## Pd2GeSi (P4/mmm)
DFT-PBE results
enthalpy of formation: -0.29 eV per atom

## PbSiO3 (Pm-3m)
DFT-PBEsol results
enthalpy of formation: -1.88 eV per atom
lab value: PbSiO3 (phase not stated): formation enthalpy = -1145.7 kJ/mol (298 K)

## Zr3Hf3Si2O16 (F222)
DFT-PBE results
remark: doubtful: it includes the strain energy of another functional's geometry
enthalpy of formation: -3.21 eV per atom

## SnPb4Se5 (R-3m)
DFT-PBE results
remark: doubtful: it includes the strain energy of another functional's geometry
enthalpy of formation: -0.54 eV per atom

## SnHfS4 (Imma)
DFT-PBEsol results
enthalpy of formation: -1.04 eV per atom

## PdTiZr2Si4 (Pm)
DFT-PBEsol results
enthalpy of formation: -0.75 eV per atom

## Al3In3Cu2Co2 (Pm)
LAK results
remark: doubtful: it includes the strain energy of another functional's geometry
enthalpy of formation: -0.03 eV per atom

## In3Ga2Sb5 (C2)
SevenNet-l3i5 (machine-learned potential) results
enthalpy of formation: -0.13 eV per atom